Computed values

r2SCAN run on VTaSi6C8 in Pm, no. 6, +3% uniaxial deformation along [100] finished: optical reflectance for 589 nm light = 29.73 %, 589 nm refractive index = 3.321, imaginary refractive index (589 nm) = 0.483, 193 nm refractive index = 2.947, imaginary refractive index (193 nm) = 1.552
rev-vdW-DF2 run on 2H-WTe2 in P6_3/mmc, no. 194 finished: E_f = -0.05 eV atom⁻¹; vs measured: WTe2 (Pmn21): formation enthalpy = -38 kJ/mol (single crystal, 298.15 K, fluorine combustion calorimetry)
rVV10 run on C5H5Br5 in P21/c, at 8 GPa finished: lowest Γ-point phonon frequency excluding acoustic modes (imaginary reported as negative) = 50.51 1/cm
r2SCAN run on Al4CuRu3 in P2/m, no. 10 finished: DOS within ~0.2 eV of EF = 0.425 states/eV per atom
PET-OMat-S (machine-learned potential) run on Mn3CrV4 in P4/mmm, no. 123 (remark: without LO-TO splitting) finished: top zone-centre optical mode = 363 1/cm
r2SCAN run on Ti12CO3N2 in Cmm2, no. 35, pressure: 7.5 GPa finished: first-shell Ti bond distance (max.) = 2.085 Å, relative volume change = -3.394 %
PBEsol run on Cu2SiSe3 in Cc, +1.5% biaxial strain in the (100) plane (remark: doubtful: the gap is so narrow that the bands may be inverted) finished: harmonic average of the effective mass of holes over crystal directions = 0.164 m_e
WC run on Ir3Fe in Pm-3m, no. 221, +1.6% uniaxial deformation along [001] finished: DOS within ~0.4 eV of EF = 1.097 states/eV per atom, largest on-site spin moment = 2.246 μ_B
PET-OMat-S (machine-learned potential) run on Fe4PtMn in Cmmm, no. 65 (remark: without LO-TO splitting) finished: top zone-centre optical mode = 280 1/cm
r2SCAN run on TaNbNi2Si2 in Pmn21, at 4 GPa finished: a-axis lattice constant = 3.650 Å, b = 6.161 Å, lattice parameter c = 6.988 Å, density ρ = 9.456 g/cc, mean NN distance = 2.383 Å, d_min(Si–first shell) = 2.266 Å
evGW@r2SCAN run on Cd2Pb4TeSSe4 in C2, no. 5 finished: calculated Eg = 0.86 eV
r2SCAN run on Ga2Al3N5 in Imm2, +4.5% shear strain between [001] and [100] finished: harmonic average of the effective mass of holes over crystal directions = 0.627 m_e, strain energy Es = 12.33 meV/atom, τ = 8.095 GPa
MACE-MPA-0 (machine-learned potential) run on Ti6CSb in R-3, no. 148 finished: bulk modulus B0 = 127 GPa
PET-OMat-S+D3(BJ) (machine-learned potential) run on InGa7Se7S in P3m1, at 3 GPa finished: V/N = 22.9 Å3/atom
PBEsol run on CdAl2O4 in Imma, +1.5% biaxial strain in the (001) plane finished: calculated Eg^dir = 1.930 eV
PBEsol run on Co8Fe in I4/mmm, no. 139, uniaxially strained by +2% along [110], zero transverse strain finished: mean NN distance = 2.440 Å, d_min(Co–first shell) = 2.423 Å, first-shell Co bond distance (max.) = 2.522 Å
HSE06 run on RuMg2H6 in Fm-3m, no. 225, pressure: 6 GPa finished: a-axis lattice constant = 6.440 Å, density ρ = 3.873 g/cc, mean NN distance = 1.797 Å, d_min(Mg–first shell) = 2.277 Å, first-shell Mg bond distance (max.) = 2.277 Å, relative volume change = -6.135 %
WC run on NiIrMnTa in Pmmm, no. 47, in the VMnIrNi lattice finished: M_orb for the most magnetic atomic species = 0.024 μ_B
HSE06+D3(BJ) run on TiS2 in R-3m, at 2 GPa finished: calculated Eg^dir = 1.177 eV
PBEsol run on Ir4Au5 in I4/mmm finished: DOS within ~0.2 eV of EF = 0.789 states/eV per atom
rMS-RPBEl run on Ba3As2N in P-62m, no. 189 finished: E_f = -0.75 eV atom⁻¹
PBEsol run on Sr2Pd4As3Pb in P-4m2, no. 115 finished: DOS within ~0.2 eV of EF = 0.558 states/eV per atom
PBEsol run on Pt7Ge4 in Imm2, no. 44, in the Ni7Ge4 lattice finished: DOS within ~0.4 eV of EF = 0.303 states/eV per atom
HSE06 run on W2Ni2Si3Ge in P4mm, no. 99, sheared by +1.5% between the [100] and [001] axes finished: DOS within ~0.2 eV of EF = 0.550 states/eV per atom, strain energy Es = 0.555 meV/atom, τ = 0.335 GPa
HSE06 run on In3CuNd in I4mm, no. 107 finished: calculated Eg = 0.00 eV
HISS run on Ta2HfGe3C6 in P3m1 finished: calculated Eg = 0.00 eV
PBE0-1/3 run on C6H20Cl2N2O10 in C2/c, no. 15, pressure: 6 GPa finished: calculated Eg = 9.85 eV
HSE06 run on InLa4SbSe2 in P2/m, no. 10 finished: DOS within ~0.2 eV of EF = 0.270 states/eV per atom
PBEsol run on AlCdCu4 in C2/m, no. 12, in the Cu4ZnAl lattice finished: DOS within ~0.2 eV of EF = 0.265 states/eV per atom
PBEsol run on PdK2F6 in Fm-3m, no. 225 finished: total (electronic + ionic) dielectric constant = 6.4
HSE06+D3(BJ) run on Ta2Ti2Se7Te in Pm, no. 6, biaxial ε∥ = -3%, (001) plane finished: calculated Eg = 0.00 eV
r2SCAN run on SnRb2Br2I2 in I4/mmm, no. 139 finished: density ρ = 3.780 g/cc, mean NN distance = 3.186 Å, a-axis lattice constant = 5.765 Å, lattice parameter c = 18.59 Å, average Sn-site bond length (6 nearest neighbors) = 2.974 Å